Computed values

Task: estimate the HISS result for a complex of substitutional zinc and an interstitial carbon atom in diamond cubic silicon (Fd-3m, cubic) (net spin 1 μB at charge -1 and 0 μB at charge -2, in a metastable form at charge -1) (remark: the same atoms are lower as another defect).
Answer: total mass-weighted distortion ΔQ (-1/-2) 0.97 amu^½ Å and peak atomic displacement for the -1/-2 charge-state pair 0.10 Å

Q: What does DD-r2SCAN give for substitutional carbon on the oxygen site in polar orthorhombic hafnium oxide (Pca2₁, orthorhombic) (on the O site with 4 Hf neighbours at a mean 2.18 Å, net spin 0 μB at charge +6 and 1 μB at charge +5, in a metastable form at charge +5) (remark: it has rearranged away from the named sites; one charge is never the lowest (negative U); an unsure charge correction; a lower structure may be missing)?
A: The total mass-weighted distortion ΔQ (+6/+5) is 3.04 amu^½ Å and the peak atomic displacement for the +6/+5 charge-state pair is 0.29 Å.

Q: What does HSE06 give for an interstitial platinum atom in alpha-alumina (net spin 1 μB at charge -1 and 0 μB at charge -2, in a metastable form at charge -2) (remark: one charge is never the lowest (negative U))?
A: The total mass-weighted distortion ΔQ (-1/-2) is 4.20 amu^½ Å and the peak atomic displacement for the -1/-2 charge-state pair is 0.53 Å.

Task: estimate the r2SCAN result for substitutional iron on the yttrium site in cubic yttrium oxide (on the Y site with 6 O neighbours at a mean 2.28 Å, net spin 4 μB at charge -1 and 3 μB at charge -2, in a metastable form at charge -1).
Answer: total mass-weighted distortion ΔQ (-1/-2) 2.97 amu^½ Å and peak atomic displacement for the -1/-2 charge-state pair 0.29 Å

Q: What does HISS give for a vacant carbon site in 3C-silicon carbide (F-43m, cubic) (net spin 1 μB at charge +1 and 0 μB at charge 0)?
A: The total mass-weighted distortion ΔQ (+1/0) is 1.96 amu^½ Å and the peak atomic displacement for the +1/0 charge-state pair is 0.16 Å.

Q: What does r2SCAN give for substitutional titanium on the lanthanum site in A-type lanthanum oxide (net spin 1 μB at charge 0 and 0 μB at charge -1, in a metastable form at charge 0) (remark: the spin is unsure)?
A: The total mass-weighted distortion ΔQ (0/-1) is 6.58 amu^½ Å and the peak atomic displacement for the 0/-1 charge-state pair is 0.64 Å.

Task: estimate the DD-r2SCAN result for a complex of substitutional cadmium on the gallium site and substitutional cadmium on the gallium site in wurtzite gallium nitride (net spin 2 μB at charge 0 and 1 μB at charge -1).
Answer: total mass-weighted distortion ΔQ (0/-1) 1.34 amu^½ Å and peak atomic displacement for the 0/-1 charge-state pair 0.07 Å

Task: estimate the DD-r2SCAN result for substitutional gold in cubic diamond (carbon) (net spin 1 μB at charge +2 and 2 μB at charge +1) (remark: the spin is unsure).
Answer: total mass-weighted distortion ΔQ (+2/+1) 1.39 amu^½ Å and peak atomic displacement for the +2/+1 charge-state pair 0.09 Å

Task: estimate the HISS result for a complex of substitutional phosphorus on the silicon site and substitutional phosphorus on the silicon site in alpha-quartz silica (P3₂21, trigonal) (net spin 1 μB at charge +1 and 0 μB at charge 0) (remark: one charge is never the lowest (negative U)).
Answer: total mass-weighted distortion ΔQ (+1/0) 4.77 amu^½ Å and peak atomic displacement for the +1/0 charge-state pair 0.68 Å